First-principles data

Formula  Symmetry  System  Functional  Result
Mn6Fe2Co  Amm2  -  r2SCAN  maximum local magnetic moment 3.49 μB; saturation magnetic polarisation J_s 0.33 T; unsigned degree of spin polarisation at E_F 23 %
monoclinic CsAgTe3  C2/c, No. 15  (010) surface  r²SCAN+rVV10  specific surface energy 0.22 J m⁻²
cubic LiHoRh2  Fm-3m, No. 225  -  r2SCAN  formation enthalpy -0.56 eV per atom
orthorhombic TiTe5  Cmcm, No. 63  -  r2SCAN  width of the hyperbolic energy window 0.00 eV; C* (CIE L*C*h) 3; perceptual lightness L* 74; a* value 0.00; b* value 3; lowest principal plasma energy 0.36 eV
KHf4Se8  R-3m  element: Se  r²SCAN, with a core hole  average Se 3d5/2 core-electron binding energy (CEBE) in the core-hole approach 54.20 eV; ΔE_B of Se 3d5/2 (max − min over sites) 0.14 eV
hexagonal TmPtAs  P63/mmc, No. 194  -  r2SCAN  density ρ 12.49 g/cm^3; energy above the lowest-energy combination of other phases 26 meV/atom; electronic DOS g(E_F) 0.20 per eV per atom
trigonal La3P2Te  P-3m1, No. 164  -  r2SCAN  formation enthalpy -1.90 eV per atom
monoclinic Sm2Mo2C3  C2/m, No. 12  -  r2SCAN  volume 15.6 Å³ per atom